DFT results

According to PBEsol, Fe6SiGe2 in P-62m has a transverse speed of sound in a polycrystal of 2.876 km/s and an elastic Debye temperature of 423.7 K. According to MACE-MPA-0 (machine-learned potential), Sn3PtTe8 in P-3m1 has an energy of formation of -0.22 eV per atom. At the r2SCAN level, Pb3SeTe2(010) surface in C2/c (slab thickness = 20.2 Å) shows an electron affinity of 3.98 eV. According to PET-MAD-S 1.6 (machine-learned potential), the (010) surface of Pd2SnP in Pnma (9.2 Å film) has a surface energy of 0.96 J/m². According to LDA, a freestanding sheet of Ga2SeS in Pmn21 (1-layer slab) has an ionization potential of 6.09 eV. At the SevenNet-l3i5 (machine-learned potential) level, Mn2PtAg in F222 shows a bulk modulus of 134 GPa. At the PBEsol+DMFT level, Ca5MnSe6 in C2/m shows a largest lasting moment of a d shell in the paramagnet of 4.865 μB and a largest instantaneous moment of a d shell of 4.878 μB. According to r2SCAN, U2Pt2In in P4/mbm (remark: not the ground state; doubtful: it includes the strain energy of another functional's geometry) has an energy of formation of -0.77 eV per atom.